First-principles data

Formula  Space group  Case  Method  Ionization energy [eV]
AlBiBa<sub>2</sub>S<sub>5</sub>  Cmc2<sub>1</sub>  (100) surface plane, top layer AlBiBa2S5, then AlBiBa2S5, from the bulk band edges  r2SCAN+rVV10  5.03
rubidium chromate (Rb<sub>2</sub>CrO<sub>4</sub>)  Pnma  (100) surface plane, top layer Rb, then 2 O, O, Cr and O, from the bulk band edges  r²SCAN  6.46
PbCl2-type BaBrCl  Pnma  (101) surface, ending in Br over Ba, from the bulk band edges  HSE  7.70
MnP4  Cc  (010) surface, ending in 2 P over P, from the bulk band edges  r²SCAN  5.09
calcium ferrite-type CaAl2O4  Pnma  (100) surface, ending in Ca over O, from the bulk band edges  r²SCAN  4.95
BeCdTe<sub>2</sub>  I-42d  (101) surface plane, top layer a half layer of Te, then Cd, from the bulk band edges  HSE  5.24
CdMg<sub>5</sub>S<sub>6</sub>  C2/m  (131) surface plane, top layer CdMg5S6, then CdMg5S6, from the bulk band edges  HSE  5.69
ZrAsO<sub>4</sub>F  C2/m  (001) surface plane, top layer O, then As, from the bulk band edges  HSE  11.36
Ca3Al2P4  C2/c  (110) surface, ending in Ca over P, from the bulk band edges  r²SCAN  3.60
lithium hydrogen selenite (LiHSeO<sub>3</sub>)  P2<sub>1</sub>2<sub>1</sub>2<sub>1</sub>  (001) surface plane, top layer O, then H, from the bulk band edges  HSE  7.34
W<sub>2</sub>CuLi<sub>2</sub>O<sub>8</sub>  P-1  (12-2) surface plane, top layer O (out of LiO<sub>4</sub>), then LiO<sub>4</sub>, CuW<sub>2</sub>, LiO<sub>3</sub> (out of LiO<sub>4</sub>) and LiO<sub>4</sub>, from the bulk band edges  r²SCAN  7.83
ordered AgGaSe<sub>1.5</sub>S<sub>0.5</sub>  C2  (110) surface plane, top layer Ag, then Se, from the bulk band edges  HSE  5.94
SnFeF<sub>6</sub>  P-1  (101) surface plane, top layer F, then 2 F, from the bulk band edges  r2SCAN+U  6.94
MoSc<sub>3</sub>O<sub>6</sub>  R-3  (11-20) surface plane, top layer O, then 2 Sc, from the bulk band edges  HSE  4.96
Co<sub>2</sub>K<sub>6</sub>O<sub>5</sub>  P4<sub>2</sub>/mnm  (111) surface plane, top layer K, then K and 2 K, from the bulk band edges  HSE  2.51
weberite-type NbLa<sub>3</sub>O<sub>7</sub>  Pnma  (110) surface plane, top layer a half layer of O, then O, O, 2 O, 2 O, 2 La, La<sub>2</sub>Nb<sub>2</sub>, 2 La, 2 O, 2 O, O, O, 2 O and O, from the bulk band edges  r²SCAN  6.15